r²SCAN gives BiAuKBr (P-3m1) a formation energy of -0.69 eV per atom.

r²SCAN gives LaSb3Te7Se2 (R3m) a shear elastic modulus of 13 GPa and an elastic modulus of 33 GPa.

Boltzmann equation in r2SCAN gives Be2Si9S20 (I-42m) (temperature: 300) an average lattice thermal conductivity at 300 K from the Boltzmann transport equation with r2SCAN of 3.84 W/m-K, a mode-averaged phonon linewidth normalized by frequency at 300 K with the r2SCAN meta-GGA of 1.5 % and a ratio of coherence conductivity κc to total lattice thermal conductivity κL at 300 K (BTE with the r2SCAN functional) of 13.42 %.

a thermal average over PBEsol's bands (fitted to HSE06's, with spin-orbit coupling) predicts that BeTe (F-43m) (carriers: holes) has a hole conductivity effective mass (HSE06 bands) of 0.400 m_0.